Computed values

ωB97X-D3(BJ) gives gaseous W(SiMe3)F5 (name: pentafluoro(trimethylsilyl)tungsten) a largest F-W-Si angle of 137 degrees. ωB97X-D3(BJ) gives gaseous W(SiMe3)F5⁻ (doublet, anion of: pentafluoro(trimethylsilyl)tungsten) a largest F-W-Si angle of 154 degrees.